First-principles data

When Si impurity replacing Hf at the 180° DW on (110) in the polar o-phase (Pca2_1) of HfO2 (with the tetragonal pattern reversed and the polar layers in register, charge 0, defect at (0, 0, 0) of the non-polar parent's cell, one defect per 73 Å² of wall, wall moving with oxygen crossing the cation plane) is calculated with HSE06 on r²SCAN+rVV10 geometries (remark: not checked against measurements; depends on the cell's width), the overall activation energy for the domain wall to cross the defect, easier direction is 0.917 eV, the overall DW propagation barrier across the defect site (harder direction) is 1.200 eV and the barrier to domain-wall motion in the defect-free reference, same wall area is 0.308 eV.
We ran HSE06 on r²SCAN+rVV10 geometries on polar orthorhombic Pca2₁ ZrO2 with Y on an Zr site paired with a vacant O site at the 180° domain wall on (100) (with the tetragonal pattern reversed and the polar layers in register, charge +1, defect at (0, 0, 0) and (-0.25, -0.25, 0.25) of the non-polar parent's cell, 3-fold O site, one defect per 51 Å² of wall, wall moving with oxygen crossing the cation plane) (remark: not checked against measurements; the wall slides freely from some places; uncorrected for its images' field, which can attract the wall) and found that its overall activation energy for the domain wall to cross the defect, easier direction is 1.278 eV and its overall DW propagation barrier across the defect site (harder direction) is 1.349 eV.
We ran PBEsol on r²SCAN+rVV10 geometries on an interstitial O at the 180° domain wall on (010) in polar orthorhombic (Pca21) Hf0.5Zr0.5O2 (with the tetragonal pattern reversed and the polar layers in register, which is locally Pbca, cations ordered in planes that alternate along c, charge -2, defect at (0.5, 0, 1) of the non-polar parent's cell, one defect per 53 Å² of wall, wall moving with oxygen crossing the cation plane) (remark: not checked against measurements; the defect partly reverses its neighbours; the defect changes its form as the wall passes; a layer can be half reversed, so the wall's places are only nominal; the extra O can hold its layer partly reversed; a lower path may be missing; uncorrected for its images' field, which can attract the wall) and found that its overall activation energy for the domain wall to cross the defect, easier direction is 0.935 eV and its overall DW propagation barrier across the defect site (harder direction) is 0.948 eV.
When Sc in place of Ga paired with Sc in place of Ga at the 180° domain wall on (10-10) in wurtzite GaN (the zigzag inversion boundary IDB*, charge 0, defect at (0.333, 0.667, 0) and (-0.333, 0.333, -0.5) of the non-polar parent's cell, one defect per 99 Å² of wall, wall moving held flat) is calculated with PBEsol on r²SCAN+rVV10 geometries (remark: not checked against measurements), the overall activation energy for the domain wall to cross the defect, easier direction is 3.530 eV, the overall DW propagation barrier across the defect site (harder direction) is 3.555 eV and the barrier to domain-wall motion in the defect-free reference, same wall area is 3.305 eV.
We ran PBEsol on r²SCAN+rVV10 geometries on polar orthorhombic Pca2₁ HfO2 with La on an Hf site paired with a vacant O site at the 180° domain wall on (110) (with the tetragonal pattern reversed and the polar layers in register, charge +1, defect at (0, 0, 0) and (0.25, -0.25, 0.25) of the non-polar parent's cell, 3-fold O site, one defect per 73 Å² of wall, wall moving with oxygen crossing the cation plane) (remark: not checked against measurements; the wall slides freely from some places; depends on the cell's width; uncorrected for its images' field, which can attract the wall) and found that its overall activation energy for the domain wall to cross the defect, easier direction is 1.319 eV and its overall DW propagation barrier across the defect site (harder direction) is 1.319 eV.
When scandium replacing aluminum paired with a vacancy of nitrogen at the 180-degree domain wall on (11-20) in wurtzite AlN (the armchair inversion boundary, charge +1, defect at (0.333, 0.667, 0) and (-0.333, 0.333, 0) of the non-polar parent's cell, one defect per 107 Å² of wall, wall moving held flat) is calculated with r²SCAN on r²SCAN+rVV10 geometries (remark: not checked against measurements; uncorrected for its images' field, which can attract the wall), the overall activation energy for the domain wall to cross the defect, easier direction is 2.327 eV and the overall DW propagation barrier across the defect site (harder direction) is 2.368 eV.
When the Y_Hf–V_O defect pair at a 90° head-to-tail domain wall on the (011) plane of ferroelectric HfO2 (Pca21) (a twin that exchanges b and c, by the operation (a,c,b), charge +1, defect at (0, 0, 0) and (0.25, -0.25, -0.25) of the non-polar parent's cell, 3-fold O site, one defect per 74 Å² of wall, wall moving with oxygen staying in its cation tetrahedron) is calculated with PBEsol on r²SCAN+rVV10 geometries (remark: not checked against measurements; the periodic cell distorts the wall's potential step; the wall slides freely from some places; only estimated from the clean wall's barrier; uncorrected for its images' field, which can attract the wall), the overall activation energy for the domain wall to cross the defect, easier direction is 0.742 eV and the overall DW propagation barrier across the defect site (harder direction) is 0.742 eV.
We ran HSE06 on r²SCAN+rVV10 geometries on polar orthorhombic Pca2₁ HfO2 with Al on an Hf site paired with a vacant O site at the 180° domain wall on (100) (with the tetragonal pattern reversed and the polar layers in register, charge +1, defect at (0, 0, 0) and (-0.25, -0.25, 0.25) of the non-polar parent's cell, 3-fold O site, one defect per 51 Å² of wall, wall moving with oxygen crossing the cation plane) (remark: not checked against measurements; the wall slides freely from some places; a well on the path isn't counted; uncorrected for its images' field, which can attract the wall) and found that its overall activation energy for the domain wall to cross the defect, easier direction is 0.879 eV and its overall DW propagation barrier across the defect site (harder direction) is 1.079 eV.